Co3PdZr2Si4 (space group C222)
functional: r²SCAN
mean Pd–neighbor distance (4 nearest neighbors): 2.349 angstrom

Cs2Rb2K4PdPt3Te8 (space group P1)
functional: HSE
mean Pd–neighbor distance (4 nearest neighbors): 2.657 angstrom

Sr2Pd3AuSnGe3 (space group Cm)
functional: r²SCAN
mean Pd–neighbor distance (4 nearest neighbors): 2.583 angstrom
mean Au–neighbor distance (4 nearest neighbors): 2.667 angstrom

Ba2AgPd3Zn4 (space group C222)
functional: r²SCAN
mean Pd–neighbor distance (4 nearest neighbors): 2.571 angstrom

Sr4Ni3PdSe8 (space group C2/m)
functional: r²SCAN
mean Pd–neighbor distance (4 nearest neighbors): 2.468 angstrom
mean Ni–neighbor distance (4 nearest neighbors): 2.360 angstrom